{"compound": "bare Si(001)-2×1", "system": "band of the Si-N stretch of NH2 bonded to Si (mixed with the motion of the slab's own bonds; one mode per cell) at the reacting site after the step NH3(g) → NH2* + H* (at the two atoms of one dimer (bare Si and bare Si)), A_cell = 2.4 nm²", "method": "rev-vdW-DF2", "remark": "not checked against measurements; the product may have lower forms", "infrared band strength per cell for out-of-plane polarisation [km/mol]": 13}
{"compound": "SiO2(101) (α-cristobalite, 4.9 NH2/nm²)", "system": "band of the antisymmetric Si-N stretch of NH bonded to two Si (one mode per cell) at the reacting site after the step N-H* + SiMe3(NMe2) → N-SiMe3* + HNMe2, A_cell = 1.6 nm²", "method": "PBEsol", "remark": "not checked against measurements; one of several forms of this termination; the product may have lower forms", "infrared band strength per cell for out-of-plane polarisation [km/mol]": 140}